First-principles data

According to r2SCAN+rVV10, ZrSn2Se4 (Pbam) (no spin) has a volume of 30.0 Å³/atom.